First-principles data

When MgCN<sub>2</sub> in R-3m is calculated with r²SCAN, the κ<sub>l</sub>,avg (300 K) is 27.23 W m⁻¹ K⁻¹, the lattice thermal conductivity perpendicular to the c axis at room temperature is 25.44 W m⁻¹ K⁻¹ and the c-axis κ<sub>lat</sub> at room temperature is 30.82 W m⁻¹ K⁻¹.
When La<sub>2</sub>SrO<sub>4</sub> in Fd-3m is calculated with r²SCAN (remark: doubtful), the κ<sub>l</sub>,avg (300 K) is 7.677 W m⁻¹ K⁻¹ and the isotropic average of the lattice thermal conductivity tensor at room temperature in the absence of isotopic disorder is 7.684 W m⁻¹ K⁻¹.
When ordered Al<sub>0.5</sub>Ga<sub>0.5</sub>Sb in P-4m2 is calculated with PET-OMat-S (machine-learned potential), the κ<sub>l</sub>,avg (300 K) is 32.17 W m⁻¹ K⁻¹, the lattice thermal conductivity perpendicular to the c axis at room temperature is 32.82 W m⁻¹ K⁻¹, the c-axis κ<sub>lat</sub> at room temperature is 30.88 W m⁻¹ K⁻¹ and the isotropic average of the lattice thermal conductivity tensor at room temperature in the absence of isotopic disorder is 32.73 W m⁻¹ K⁻¹.
We ran PET-OMAD-S (machine-learned potential) on B<sub>6</sub>P in R-3m and found that its κ<sub>l</sub>,avg (300 K) is 141.8 W m⁻¹ K⁻¹, its lattice thermal conductivity perpendicular to the c axis at room temperature is 148.2 W m⁻¹ K⁻¹, its c-axis κ<sub>lat</sub> at room temperature is 128.8 W m⁻¹ K⁻¹ and its isotropic average of the lattice thermal conductivity tensor at room temperature in the absence of isotopic disorder is 157.8 W m⁻¹ K⁻¹. Measurements on B6P (R-3m) find a thermal conductivity of 38 W/(m K) (boron carbide type, polycrystal, 300 K) and a thermal conductivity of 0.38 W/(cm K), or 38 W/(m K) (polycrystal, 298 K, impure oligocrystalline sample).